First-principles data

With HSE06, we obtain for V2MoO8 [C2/m] (at a pressure of 6 GPa) a calculated minimum direct band gap of 1.952 eV.
With PET-OMAD-S (machine-learned potential), we obtain for C49 hafnium digermanide (uniaxial strain ε = -1.5% along [100]) an elastic strain energy of 1.553 meV per atom and a longitudinal stress in uniaxial tension (+) or compression (−) of -1.921 GPa.
Calculations on Ni3O [P6_322] (at the lattice parameters of Ni3N) with PBEsol yield a DOS within ~0.2 eV of EF of 1.302 states/eV per atom, a spin polarization near the Fermi level of 5.30 %, an elastic tensor component C11 of 226.0 GPa, an elastic tensor component C12 of 340.8 GPa, an elastic tensor component C13 of 209.4 GPa and an elastic tensor component C33 of 287.5 GPa.
With PBEsol, we obtain for Pb4SnSe2Te3 [R3m] a calculated energy gap of 0.24 eV.